3C-silicon carbide in F4̄3m, No. 216
functional: LAK
remark: doubtful: it includes the strain energy of another functional's geometry
relative total energy (R3m phase taken as zero): -0.05 meV per atom